Simulation summary

Al (Fm-3m), interstitial O paired with W substituting for Al, supercell, N_sites = 108 by r2SCAN (remark: not checked against measurements; may not be converged with the k-mesh) → E_bind for the most energetically favourable geometry found (positive if bound) 0.048 eV
single Al adatom on freestanding graphene with one C vacancy, lattice expanded 6% in both in-plane directions by rev-vdW-DF2 on r²SCAN+rVV10 geometries (remark: the same calculation in r2SCAN+rVV10 missed its lab check) → E_bind at the most favourable binding site, free-atom reference, positive when bound 7.78 eV, energy relative to an adatom on the pristine sheet at its deepest site -6.19 eV
Cu (Fm-3m), Al_Cu–F_Cu defect pair, 108-site supercell, 2.97 Å apart, on lattice sites 2.53 Å apart, sharing no host neighbours by r2SCAN (remark: this method missed its lab check on indium's pairs in Cu and Ag) → Eb (positive if bound) 0.025 eV
one Cd atom on free-standing graphene with a six-atom hole (one ring) by r²SCAN+rVV10 (remark: this method missed its lab check) → E_bind at the most favourable binding site, free-atom reference, positive when bound 3.24 eV, energy change on moving one Cd atom from the bulk to its most stable site -1.91 eV, energy relative to an adatom on the pristine sheet at its deepest site -3.06 eV
one Ga atom on free-standing monolayer 1T-PtSe2 with one Se vacancy in the upper face by RPBE on r²SCAN+rVV10 geometries (remark: the same calculation in r2SCAN+rVV10 missed its lab check; may not be converged) → E_bind at the most favourable binding site, free-atom reference, positive when bound 2.50 eV, ΔETS for atom permeation, referenced to the gas-phase atom -1.17 eV, energy relative to an adatom on the pristine sheet at its deepest site -1.30 eV, energy difference between the penetration transition state and an adatom on the pristine sheet, positive if the transition state is higher 0.03 eV
one Au atom on free-standing monolayer 1H-MoSe2 with a vacancy of one Mo and all its six Se neighbours by HSE06+rVV10 on r²SCAN+rVV10 geometries (remark: the same calculation in r2SCAN+rVV10 missed its lab check; the empty opening is metastable) → E_bind at the most favourable binding site, free-atom reference, positive when bound 4.76 eV, energy relative to an adatom on the pristine sheet at its deepest site -3.87 eV
single Pb atom on freestanding 1H-WSe2 monolayer with an Se divacancy formed by removing the top and bottom Se atoms of one column by rev-vdW-DF2 on r²SCAN+rVV10 geometries (remark: the same calculation in r2SCAN+rVV10 missed its lab check) → E_bind at the most favourable binding site, free-atom reference, positive when bound 2.70 eV, ΔETS for atom permeation, referenced to the gas-phase atom 0.92 eV, energy relative to an adatom on the pristine sheet at its deepest site -1.76 eV, energy difference between the penetration transition state and an adatom on the pristine sheet, positive if the transition state is higher 1.86 eV
single Sb atom on freestanding 1H-TaS2 monolayer with an S divacancy formed by removing the top and bottom S atoms of one column by RPBE on rev-vdW-DF2 geometries (remark: the same calculation in r2SCAN+rVV10 missed its lab check) → E_bind at the most favourable binding site, free-atom reference, positive when bound 2.35 eV, ΔETS for atom permeation, referenced to the gas-phase atom -0.97 eV, energy relative to an adatom on the pristine sheet at its deepest site -0.78 eV, energy difference between the penetration transition state and an adatom on the pristine sheet, positive if the transition state is higher 0.60 eV
single Ca atom on free-standing monolayer 1H-MoS2 with a V_MoS3 vacancy complex (one Mo and three neighbouring S, cut from the upper face) by RPBE on r²SCAN+rVV10 geometries (remark: the same calculation in r2SCAN+rVV10 missed its lab check) → E_bind at the most favourable binding site, free-atom reference, positive when bound 3.35 eV, ΔETS for atom permeation, referenced to the gas-phase atom -2.08 eV, energy relative to an adatom on the pristine sheet at its deepest site -2.60 eV, energy difference between the penetration transition state and an adatom on the pristine sheet, positive if the transition state is higher -1.33 eV
one cobalt atom on an unsupported 1H-phase MoTe2 monolayer with one tellurium vacancy on the upper side by rev-vdW-DF2 on r²SCAN+rVV10 geometries (remark: the same calculation in r2SCAN+rVV10 missed its lab check) → E_bind at the most favourable binding site, free-atom reference, positive when bound 4.49 eV, ΔETS for atom permeation, referenced to the gas-phase atom -1.61 eV, energy relative to an adatom on the pristine sheet at its deepest site -2.13 eV, energy difference between the penetration transition state and an adatom on the pristine sheet, positive if the transition state is higher 0.75 eV
Ir adatom on free-standing graphene with a divacancy having 4 edge C atoms substituted by N by HSE06+rVV10 on r²SCAN+rVV10 geometries (remark: the same calculation in r2SCAN+rVV10 missed its lab check) → E_bind at the most favourable binding site, free-atom reference, positive when bound 8.49 eV, energy relative to an adatom on the pristine sheet at its deepest site -7.32 eV
Rh adatom on a free-standing 1T-HfS2 monolayer with a nearest-neighbour S divacancy across the layer, one vacancy in the top and one in the bottom face by rev-vdW-DF2 on r²SCAN+rVV10 geometries (remark: the same calculation in r2SCAN+rVV10 missed its lab check) → E_bind at the most favourable binding site, free-atom reference, positive when bound 6.88 eV, ΔETS for atom permeation, referenced to the gas-phase atom -5.39 eV, energy relative to an adatom on the pristine sheet at its deepest site -2.24 eV, energy difference between the penetration transition state and an adatom on the pristine sheet, positive if the transition state is higher -0.75 eV